First-principles data

compound  symmetry  case  method  remark  result
Cd4ZnSSe4  Imm2, #44  -  r2SCAN  -  mean electron mass 0.11 electron masses
Zr3Ti3Sn2P  P-62m  -  LDA (VWN)  -  density of states within about 0.2 eV of the Fermi level 0.411 states/eV per atom
AlCo2FeC  P4/mmm, #123  biaxially strained by -2% in the (100) plane  MACE-MPA-0 (machine-learned potential)  without LO-TO splitting  top optical phonon 679 cm⁻¹
NbV3Ni2  Fmm2  -  r2SCAN+rVV10  -  energy of formation -0.06 eV per atom
CsNCO  R3m  -  LAK  -  volume 26.3 Å³ per atom
Nb3Ti  Fm-3m, #225  -  PBEsol  -  bulk modulus 163 GPa
CuIrMg4  I422, #97  -  r2SCAN  -  density of states within about 0.2 eV of the Fermi level 0.205 states/eV per atom
TaLi3S3Te  R3m, #160  -  LDA  -  volume 27.0 Å³ per atom
IrAu3  I4/mmm  -  PET-MAD-S 1.6 (machine-learned potential)  without LO-TO splitting  top optical phonon 166 cm⁻¹
AlB3P2As2  P3m1  +2% biaxial strain in the (0001) plane  HSE06  without LO-TO splitting  top optical phonon 767 cm⁻¹
HgRuSrH6  R3m, #160  -  PET-OMat-S+D3(BJ) (machine-learned potential)  -  elastic constant C44 13.84 GPa; Poisson's ratio (Hill average) 0.278; longitudinal speed of sound in a polycrystal 3.367 km/s; transverse speed of sound in a polycrystal 1.866 km/s; elastic Debye temperature 278.0 K
Zn3SeTe2  Cc, #9  -  r2SCAN  -  energy of formation -0.65 eV per atom